First-principles data

When Mo$_{2}$VPt$_{2}$Se$_{10}$ [P-3m1] is calculated with rVV10, the net magnetic moment μ is 0.08 μ_B/atom.
We ran DFT-r2SCAN on Pd$_{3}$Pt$_{3}$Mn$_{2}$ [P1] (on the lattice of Mn2Pt3Ni3) and found that its net magnetic moment μ is 0.00 μ_B/atom.
When Ru2Rh4CoCu [C222] is calculated with DFT-r2SCAN, the net magnetic moment μ is 0.43 μ_B/atom.
When Au$_{3}$Li$_{3}$Mn$_{2}$ [Pmmm] is calculated with HISS (remark: not the ground state), the net magnetic moment μ is 1.19 μ_B/atom.
We ran DFT-HSE06 on CrMo$_{2}$NbN$_{2}$ [P4mm] (+3% biaxial strain in the (001) plane) (remark: doubtful) and found that its net magnetic moment μ is 0.40 μ_B/atom.
When Ni$_{2}$Co$_{3}$ [P4/mmm] (+1.5% biaxial strain in the (110) plane) is calculated with DFT-r2SCAN, the net magnetic moment μ is 1.38 μ_B/atom. Measurements on unstrained Co0.6Ni0.4 (alloy, Fm-3m) find a saturation moment per atom of 1.33 μB.
We ran DFT-HSE06 on Cu2MnI4 [Fmm2] and found that its net magnetic moment μ is 0.00 μ_B/atom.
When CuCoFe$_{2}$B$_{4}$ [Imm2] (-2.4% uniaxial strain along [100], other dimensions held) is calculated with DFT-r2SCAN, the net magnetic moment μ is 0.26 μ_B/atom.
When Pd$_{2}$UGe$_{2}$ [I4/mmm] is calculated with BEEF-vdW, the net magnetic moment μ is 0.00 μ_B/atom.
We ran DFT-PBEsol on cobalt metal [P4$_{1}$32] (-3% biaxial strain in the (110) plane) and found that its net magnetic moment μ is 1.60 μ_B/atom. As measured, unstrained Co (P63/mmc) has a saturation moment per atom of 1.8 μB (saturation magnetization).
When Ni4B [R-3m] is calculated with DFT (LDA), the net magnetic moment μ is 0.07 μ_B/atom.
We ran mBEEF on V$_{2}$WS$_{4}$Se$_{2}$ [P-6m2] and found that its net magnetic moment μ is 0.23 μ_B/atom.
We ran ωB97X on Pb$_{3}$MnO$_{8}$ [R-3m] and found that its net magnetic moment μ is 0.25 μ_B/atom.
When Fe2NiSn [P4/mmm] is calculated with LDA+SOC, the net magnetic moment μ is 1.16 μ_B/atom.
When TiMnFe4 [F-43m] (+1.12% shear strain between [001] and [110]) is calculated with DFT-r2SCAN (remark: doubtful), the net magnetic moment μ is 1.90 μ_B/atom.
We ran DFT-r2SCAN on CoW$_{6}$Ta [P4/mmm] (on the lattice of TaW6Mo) and found that its net magnetic moment μ is 0.27 μ_B/atom.
We ran TASK on SnCr$_{2}$Ag$_{2}$S$_{6}$ [C2/m] (C2/m order with 67% unlike pairs) and found that its net magnetic moment μ is 0.55 μ_B/atom.
When Cu$_{8}$NiCoPt$_{4}$ [P2/m] is calculated with DFT-PBEsol, the net magnetic moment μ is 0.15 μ_B/atom.
When Ba6Re2N6O [R-3] is calculated with DFT-r2SCAN, the net magnetic moment μ is 0.05 μ_B/atom.
We ran DFT-r2SCAN on caesium hexafluoroosmate(V) [R-3m] and found that its net magnetic moment μ is 0.38 μ_B/atom.
We ran DFT-r2SCAN on CdPt$_{2}$Cr [P4/mmm] (+1.2% uniaxial strain along [110]) and found that its net magnetic moment μ is 0.00 μ_B/atom.
When Co$_{2}$RhMgC [P4/mmm] is calculated with DFT (LDA), the net magnetic moment μ is 0.17 μ_B/atom.
We ran HISS on MnPt$_{3}$Fe$_{4}$ [C2/m] and found that its net magnetic moment μ is 2.26 μ_B/atom.
We ran DFT-HSE06 on RuMn [Pm-3m] (on the lattice of MnFe) and found that its net magnetic moment μ is 1.58 μ_B/atom.
When D019 GaFe$_{3}$ (-1% biaxial strain in the (0001) plane) is calculated with DFT-PBEsol, the net magnetic moment μ is 1.57 μ_B/atom.
When MoCs$_{2}$Br$_{5}$I [I4mm] (on the lattice of Rb2MoBr5I) is calculated with DFT (LDA), the net magnetic moment μ is 0.22 μ_B/atom.
When CuMgNa$_{2}$F$_{6}$ [R3] is calculated with DFT-PBEsol, the net magnetic moment μ is 0.10 μ_B/atom.
When Mn$_{2}$BaGe$_{2}$ [I4/mmm] (spins alternating (100) planes) is calculated with PBEsol+SOC, the net magnetic moment μ is 0.00 μ_B/atom.
When SnFeMg [P4/nmm] (spins up-down-up-down) is calculated with WC, the net magnetic moment μ is 0.00 μ_B/atom.
When Co$_{6}$Ru [C2/m] is calculated with BEEF-vdW, the net magnetic moment μ is 1.32 μ_B/atom.
We ran r2SCAN+rVV10 on CrTlO$_{2}$Cl$_{2}$ [Pmm2] (spins alternating (010) planes) and found that its net magnetic moment μ is 0.00 μ_B/atom.
We ran DFT-r2SCAN on F6NaRh [R-3] (+0.5% isotropic strain within the (0001) plane) and found that its net magnetic moment μ is 0.25 μ_B/atom.